Computed values

[rev-vdW-DF2] GePb₈C₃ in P3m1, No. 156, biaxial ε∥ = -1%, (0001) plane: atomic volume = 26.1 Å^3/atom
[HSE06+BSE] AgSnGaF₆ in P3, No. 143: binding energy E_bind of the lowest momentum-direct exciton = 2.107 eV, energy of the first bright exciton = 4.490 eV, n_BSE(589 nm) = 1.911